DFT results

At the mBEEF level, YbCo2Ga2 (space group I4/mmm) (-1% biaxial strain in the (001) plane) shows a volume per atom of 15.5 Å³ per atom.
According to PET-OMat-S (machine-learned potential), Ga₂In₃P₂Sb₃ (space group No. 160) has a volume per atom of 30.0 Å³ per atom.